Computed values

1. Li2SrPH (space group Cmcm, No. 63): r2SCAN shifted to the HSE06 gap refractive index n (λ → ∞) 2.46, high-frequency relative permittivity 6.05, refractive index at a wavelength of 589 nm 2.70, double refraction at long wavelengths 0.123, birefringence at a wavelength of 589 nm 0.166, photon energy at which the direct absorption coefficient reaches 1 μm⁻¹ 2.53 eV
2. iron(III) oxyfluoride (space group P4_2/m, No. 84): r2SCAN+U shifted to the HSE06 gap refractive index n (λ → ∞) 1.99, high-frequency relative permittivity 3.95, refractive index at a wavelength of 589 nm 2.07, double refraction at long wavelengths 0.096, birefringence at a wavelength of 589 nm 0.107, νd 16
3. VS3O9 (space group Cc): r2SCAN+U shifted to the HSE06 gap refractive index n (λ → ∞) 2.06, high-frequency relative permittivity 4.23, double refraction at long wavelengths 0.511, birefringence at a wavelength of 589 nm 1.578, photon energy at which the direct absorption coefficient reaches 1 μm⁻¹ 1.58 eV, computed absorption onset energy minus bandgap 0.01 eV
4. PtSiP (space group P21): r2SCAN shifted to the HSE06 gap refractive index n (λ → ∞) 4.34, high-frequency relative permittivity 18.8, refractive index at a wavelength of 589 nm 4.71, double refraction at long wavelengths 0.411, birefringence at a wavelength of 589 nm 0.523, photon energy at which the direct absorption coefficient reaches 1 μm⁻¹ 1.05 eV
5. ZnIn2SnF6 (space group R-3): r2SCAN shifted to the HSE06 gap refractive index n (λ → ∞) 2.21, high-frequency relative permittivity 4.89, refractive index at a wavelength of 589 nm 2.48, double refraction at long wavelengths 0.634, birefringence at a wavelength of 589 nm 1.018, photon energy at which the direct absorption coefficient reaches 1 μm⁻¹ 2.91 eV
6. Sr13Mn8O30 (space group P-1, No. 2): r2SCAN+U shifted to the HSE06 gap refractive index n (λ → ∞) 2.26, high-frequency relative permittivity 5.12, refractive index at a wavelength of 589 nm 1.94, double refraction at long wavelengths 0.241, birefringence at a wavelength of 589 nm 0.361, photon energy at which the direct absorption coefficient reaches 1 μm⁻¹ 1.54 eV
7. K3CeNp2Te6 (space group C2/m, No. 12): r2SCAN+rVV10 shifted to the HSE06 gap refractive index n (λ → ∞) 2.43, high-frequency relative permittivity 5.90, refractive index at a wavelength of 589 nm 2.77, double refraction at long wavelengths 0.289, birefringence at a wavelength of 589 nm 0.642, photon energy at which the direct absorption coefficient reaches 1 μm⁻¹ 2.01 eV
8. C8H8CuF6N4Sb (space group P-1, No. 2): r2SCAN+rVV10 shifted to the HSE06 gap refractive index n (λ → ∞) 1.74, high-frequency relative permittivity 3.01, refractive index at a wavelength of 589 nm 1.84, double refraction at long wavelengths 0.216, birefringence at a wavelength of 589 nm 0.338, νd 5.9
9. C18H10Cl4N2 (space group P-1, No. 2): r2SCAN+rVV10 shifted to the HSE06 gap refractive index n (λ → ∞) 1.90, high-frequency relative permittivity 3.60, refractive index at a wavelength of 589 nm 1.97, double refraction at long wavelengths 0.261, birefringence at a wavelength of 589 nm 0.301, νd 15
10. Na2BiCrF8 (space group Cmmm, No. 65): r2SCAN+U shifted to the HSE06 gap refractive index n (λ → ∞) 1.53, high-frequency relative permittivity 2.35, refractive index at a wavelength of 589 nm 1.55, double refraction at long wavelengths 0.067, birefringence at a wavelength of 589 nm 0.069, νd 49
11. KLaPuCl6 (space group P-31c): r2SCAN+rVV10 shifted to the HSE06 gap refractive index n (λ → ∞) 1.89, high-frequency relative permittivity 3.58, refractive index at a wavelength of 589 nm 2.21, double refraction at long wavelengths 0.257, birefringence at a wavelength of 589 nm 0.727, photon energy at which the direct absorption coefficient reaches 1 μm⁻¹ 1.61 eV
12. CsLiCdF4 (space group P21/m): r2SCAN shifted to the HSE06 gap refractive index n (λ → ∞) 1.51, high-frequency relative permittivity 2.27, refractive index at a wavelength of 589 nm 1.52, double refraction at long wavelengths 0.012, birefringence at a wavelength of 589 nm 0.012, νd 76
13. La4MgSi3O13 (space group P6_3, No. 173): r2SCAN shifted to the HSE06 gap refractive index n (λ → ∞) 1.84, high-frequency relative permittivity 3.38, refractive index at a wavelength of 589 nm 1.86, double refraction at long wavelengths 0.021, birefringence at a wavelength of 589 nm 0.022, νd 53
14. C6H18N2O6P2 (space group P2_1/c, No. 14): r2SCAN+rVV10 shifted to the HSE06 gap refractive index n (λ → ∞) 1.59, high-frequency relative permittivity 2.52, refractive index at a wavelength of 589 nm 1.60, double refraction at long wavelengths 0.019, birefringence at a wavelength of 589 nm 0.019, νd 75
15. Cs2PuBr4F2 (space group C2/m, No. 12): r2SCAN+rVV10 shifted to the HSE06 gap refractive index n (λ → ∞) 1.77, high-frequency relative permittivity 3.12, refractive index at a wavelength of 589 nm 1.82, double refraction at long wavelengths 0.140, birefringence at a wavelength of 589 nm 0.188, photon energy at which the direct absorption coefficient reaches 1 μm⁻¹ 2.57 eV
16. potassium metagallate (space group Pbca, No. 61): r2SCAN shifted to the HSE06 gap refractive index n (λ → ∞) 1.68, high-frequency relative permittivity 2.84, refractive index at a wavelength of 589 nm 1.71, double refraction at long wavelengths 0.004, birefringence at a wavelength of 589 nm 0.004, νd 42